DFT results

1. Si dangling bond with one back bond each to Ge, O and Si near the SiO<sub>2</sub>/Si<sub>0.5</sub>Ge<sub>0.5</sub>(001) interface (Si<sub>0.5</sub>Ge<sub>0.5</sub> strained to Si), 0.7 Å into the Si0.5Ge0.5 from interface 2, total charge -1, reaction: Si-H + H in a bond of the channel → bare Si + H2: DFT (r2SCAN) (remark: one path at one site in one model; the bonds that change differ from those named; the same calculation in HSE06 missed its lab check) energy of the initial state relative to the neutral dangling bond alone, H2 in the gas and an electron at the conduction edge of Si0.5Ge0.5 -0.30 eV, energy of the transition state relative to the neutral dangling bond alone, H2 in the gas and an electron at the conduction edge of Si0.5Ge0.5 0.83 eV